First-principles data

Sr2ZnS3 (Pnma) | r²SCAN+rVV10 with the gap of HSE06, with independent particles | largest principal refractive index in the long-wavelength limit 2.23 | single-oscillator energy E_0 7.0 eV
O15Sr5Ti4Zr (R-3m, no. 166) | r²SCAN with the gap of HSE06, with independent particles | largest principal refractive index in the long-wavelength limit 2.17 | single-oscillator energy E_0 7.6 eV
Lu2W3O12 (lutetium tungstate) (Pbcn, no. 60) | r²SCAN with the gap of HSE06, with independent particles | largest principal refractive index in the long-wavelength limit 1.73 | single-oscillator energy E_0 9.8 eV
As2GeK2 (Ibam, no. 72) | r²SCAN with the gap of HSE06, with independent particles | largest principal refractive index in the long-wavelength limit 2.78 | single-oscillator energy E_0 4.1 eV